* LaPbPI2 (P-6m2): r2SCAN (remark: doubtful: it includes the strain energy of another functional's geometry) formation energy -0.75 eV/atom
* Al2AsSb (F-43m): MACE-MPA-0 (machine-learned potential) formation energy -0.29 eV/atom
* VFe7B4 (Cmm2): vdW-DF-cx (remark: doubtful: it includes the strain energy of another functional's geometry) formation energy -0.42 eV/atom
* Pt2Pb7Sn (Cm): PET-OMAD-S (machine-learned potential) formation energy -0.14 eV/atom